DFT results

PBE0 gives Al replacing Ga (Al_Ga) in SrGaSiH (No. 156) (1 in every 9 substituted) a computed widest DOS gap near the Fermi level E_F of 1.638 eV and a computed E_gap (HOMO-LUMO) of 1.638 eV.